| Formula | Symmetry | Case | Method | Remark | Result |
|---|---|---|---|---|---|
| Cr–Bi pair (neutral atoms, isolated) | - | lowest electronic state found, head-on collision, by centre-of-mass energy | scalar-relativistic r²SCAN | not checked against measurements | minimum internuclear distance at a collision energy of 300 eV 0.904 Å; minimum internuclear distance at a collision energy of 1000 eV 0.660 Å; minimum internuclear distance at a collision energy of 3000 eV 0.4754 Å |
| In-Ga-Zn oxide (amorphous, 4:2:3 metal atomic ratio) | - | In atom (bonded to 5 O at 2.06 to 2.41 Å), defect-free, quenched sample 6 | LAK on r²SCAN geometries | such values missed their lab check, which had only other elements; a learned potential made the glass | ¹¹⁵In NMR quadrupolar coupling parameter C_Q 156 MHz |
| an isolated pair of neutral F and Br atoms | - | lowest electronic state found, relative to the separate atoms | scalar-relativistic Hartree-Fock | not checked against measurements | energy relative to the separated atoms at R = 1 Å 42.36 eV; energy relative to the separated atoms at R = 1.1 Å 23.39 eV; energy relative to the separated atoms at R = 1.2 Å 12.42 eV; energy relative to the separated atoms at R = 1.3 Å 6.113 eV; energy relative to the separated atoms at R = 1.4 Å 2.568 eV; energy relative to the separated atoms at R = 1.5 Å 0.681 eV |
| wurtzite GaN co-doped with Mg (16.7% of cation sites) and Hf (16.7% of cation sites) | - | (0001) film at -2% biaxial strain, one quasi-random Ga32Mg8Hf8N48 cell | r²SCAN+rVV10 | not checked against measurements | static dielectric constant perpendicular to c at fixed strain 9.82; low-frequency dielectric constant for E ∥ c, clamped cell 11.44 |
| gas-phase reaction SrF2 → SrF + F | - | - | a collision-limit estimate on ωB97M(2)//PBE0-D3(BJ) | not checked against measurements | log10 k_∞ (s⁻¹), upper bound, 200 °C -45.7; log10 k_∞ (s⁻¹), upper bound, 300 °C -35.0; log10 k_∞ (s⁻¹), upper bound, 400 °C -27.4 |
| single In atom on free-standing monolayer 1H-MoSe₂ with a single Mo vacancy | - | - | r²SCAN+rVV10 | this method missed its lab check | depth of the deepest binding site below the free-atom energy (positive if bound) 4.71 eV; ΔE at the most stable site vs. bulk In -2.07 eV; energy of the most strongly bound site measured from the adatom state on the pristine sheet -3.50 eV |
| ion-pair production in the gas phase (e + SiHBrI → SiHBr⁺ + I⁻ + e) | - | - | CCSD(T)//ωB97X-D3(BJ) | not checked against measurements | 0 K thermochemical threshold energy 7.90 eV |
| the reaction Ru(chd)* → Ru* + chd* on Ru(0001) | - | chd: 1,3-cyclohexadiene | harmonic transition-state theory on RPBE//rev-vdW-DF2 | - | log10 k_fwd (s⁻¹) at 200 °C -0.1; log10 k_fwd (s⁻¹) at 300 °C 2.0; log10 k_fwd (s⁻¹) at 400 °C 3.5; log10 of the backward rate constant in site⁻¹ s⁻¹ at 300 °C and unit coverages 7.1 |
| a-InGaZnO₄ obtained at a quenching rate of 3 K ps⁻¹ | - | O atom (bonded to 1 In, 1 Ga and 2 Zn; to 1 In, 1 Ga and 1 Zn without the defect; 2.59 Å from the defect) at interstitial H (charge -1; as H on metal; nearest metals Zn at 1.8 Å, In at 1.9 Å, Zn at 2.5 Å, In at 3.4 Å and Zn at 3.5 Å) | r2SCAN | not checked against measurements; a learned potential made the glass; usually not the lowest form at this charge; includes a lasting rearrangement of the glass; without the cell's charged background, about 0.2 eV higher per unit of positive charge; with the core hole its sign may differ | O 1s XPS binding energy shift (initial-state approximation) referenced to the mean of all O sites in the defect-free film -0.53 eV; initial-state ΔBE(O 1s) vs. the same atom without the defect 0.12 eV |
| a-Ga₂O₃ | - | O atom (bonded to 3 Ga; 2.91 Å from the defect) at interstitial H (charge -1; as H on metal; nearest metals Ga at 1.6 Å, Ga at 2.1 Å, Ga at 2.8 Å, Ga at 2.8 Å and Ga at 3.5 Å) | r2SCAN | such values missed their lab check; a learned potential made the glass; usually not the lowest form at this charge | NQCC C_Q for ¹⁷O 4.83 MHz; quadrupolar asymmetry parameter η_Q 0.77 |
| reaction Mo(N(CH3)2)4(g) + 2/3 Si3H8(g) → MoSi2(s) + 4 HN(CH3)2(g) + 2/3 H2(g) | - | - | CCSD(T) with measured sublimation enthalpies and rev-vdW-DF2's formation energy of the solid | - | ΔH_rxn(298 K) -4.26 eV |
| Ba₇Al₁₃ intermetallic | P-3m1 | r2SCAN structure | r²SCAN + Boltzmann transport with a constant mean free path | not checked against measurements | [ρ(B) − ρ(0)]/ρ(0) (orbital, B ⊥ J, mean of three axes, Bλ = 100 T nm) 2.1 %; [ρ(B) − ρ(0)]/ρ(0) (orbital, B ⊥ J, mean of three axes, Bλ = 1000 T nm) 81 %; orbital magnetoresistance with field parallel to current (average of three axes, B times mean free path = 100 T nm) 0.59 %; orbital magnetoresistance with field parallel to current (average of three axes, B times mean free path = 1000 T nm) 7.8 % |
| In-Ga-Zn oxide (amorphous, 1:2:1 metal atomic ratio) | - | Ga atom (neighbours O at 1.93, 1.94, 1.99 and 2.09 Å; nearest metal Zn at 2.90 Å; 1.97 Å from the defect) with the most spin in its sphere at an O vacancy (charge +1; the missing O was bonded to 1 In, 1 Ga and 1 Zn; nearest metals Ga at 2.0 Å, Zn at 2.0 Å, In at 2.9 Å, Ga at 3.1 Å and Ga at 3.2 Å) | HSE06 on r²SCAN geometries | a learned potential made the glass; this form is never the stable one in HSE06 | s-projected atomic spin population (PAW sphere) 0.099 electrons; p-orbital spin population in the atom's PAW sphere 0.104 electrons; d component of the site-projected spin magnetisation (PAW sphere) 0.010 electrons |
| gas-phase reaction SnH3(OtBu) → SnH3(OH) + Me2C=CH2 | - | - | ωB97M(2)//PBE0-D3(BJ) | not checked against measurements | ΔH‡_298K for a single step 244.0 kJ mol⁻¹ |
| bare TiN(100) surface | - | Br atom (bonded to Hf, and to Ti of the surface; one of 4 alike) of intact adsorbed HfBr4, coverage 0.86 per nm² | r²SCAN+rVV10 | - | bond length d(Br-Hf) 2.60 Å; Br–Ti bond length to the surface 2.76 Å; vertical position with respect to the top non-H surface atom prior to adsorption 2.7 Å |
| a 6-atom Rh cluster on bare monoclinic HfO2(-111) | - | lowest form found, unreacted with the surface | HSE06+D3(BJ)//r²SCAN+rVV10 | the same calculation in r2SCAN+rVV10 missed its lab check; rests on an intact structure that is metastable against reacting with the surface | energy gain per atom on clustering of isolated adatoms (positive if clustering is favourable) 1.00 eV |
| O at the coincidence interface of Ru(0001) with β-Si3N4(0001) | - | one solute atom per 1.58 nm², matched at 25:3 surface cells, rotated by 30°, Si3N4 strained by 2.6% and 2.6% | r2SCAN | this method missed its lab check; an idealized interface, with no sites tried inside the Si3N4; includes a transfer of charge that parted faces wouldn't have | Rice-Wang embrittlement energy per solute atom, signed negative for embrittlers and positive for cohesion enhancers, solute ending up on the Si₃N₄ fracture surface 1.43 eV; ΔW_sep (solute on the Si₃N₄ fracture surface) 0.14 J/m^2 |
| surface-fluorinated wurtzite ZnO(10-10), θ(F) = 11.9 nm⁻² | - | ligand transfer F* + AlCl(CH3)2 → Cl* + AlF(CH3)2, which hands Cl to a top Zn atom (originally bonded to 4 F and 1 O), 1.34 nm² cell | rev-vdW-DF2//r²SCAN+rVV10 | not checked against measurements; the surface is metastable, as it has a lower form | binding energy of the reactant on the surface before reaction (negative if bound) -1.69 eV; net reaction energy including product desorption, relative to the separated reactants -0.79 eV; ΔE_rxn (separated reactants → adsorbed products, before desorption) -2.19 eV; energy to desorb the gaseous product 1.40 eV |
| ε-Cu₃Sn | Pmmn | with the a axis shorter than b | r2SCAN | not checked against measurements | ballistic-limit conductance per cross-sectional area, current crossing the (111) plane 0.780 ×10¹⁵ S/m²; average Sharvin conductance per unit area over all plane orientations 0.773 ×10¹⁵ S/m² |
| bismuth-doped SiGe (F-43m) with a dopant concentration of 8.7×10²⁰ atoms/cm³ (3.7% of the germanium replaced) | - | ordered alloy, periodic array of neutral dopants, at the undoped r2SCAN lattice, no spin-orbit coupling | r2SCAN | the same calculation in HSE06 missed its lab check | calculated change in E_g on adding as many electrons to the undoped host in jellium -0.010 eV; electron optical effective mass (undoped host, same electron concentration, jellium background) 0.376 m_0; bare free-carrier plasmon energy of the impurity-free host with the same number of added electrons in jellium 1.78 eV |
| sphalerite-structure AlN:(Ca,Hf) with 4.17 at.% Ca and 4.17 at.% Hf relative to all cations | - | stress-free, one quasi-random Al44Ca2Hf2N48 cell | PBEsol | not checked against measurements | a 4.433 Å |
| the reaction cyclo[CH(SiH2)CHCHCHCH]* → (Cp)* + SiH2* on Si-terminated IrSi(011) (axes b < a < c) | - | - | RPBE//rev-vdW-DF2 | the saddle is mainly another motion than the bond's breaking | activation barrier relative to the adsorbed reactant 0.62 eV |
| reaction CH₂NH₂(g) + e⁻ → NH₂⁻(g) + CH₂(g) | - | parent molecule: aminomethyl radical | r²SCAN-D4//ωB97X-D3(BJ) | not checked against measurements | 0 K thermochemical threshold energy 3.61 eV |
| amorphous Al₂O₃ with 7.2 OH per 100 Å² of surface | - | reaction O-[C4H12NSi]* + MoO2Br2 → O-MoOBr2(O[C4H12NSi])* at a full inhibitor layer of bis(dimethylamino)dimethylsilane (bound by SiMe2(NMe2)2 + H* → SiC4H12N* + C2H7N; 1.8 per nm²), less one molecule per cell,, 1.11 nm² cell | rev-vdW-DF2//r²SCAN+rVV10 | not checked against measurements; an unconfirmed saddle; one patch of a glass that a learned potential made; other bonds change too; the slab has a lower form | apparent barrier (transition state vs. separated reactants) 0.11 eV; energy barrier with respect to the adsorbed state 1.34 eV |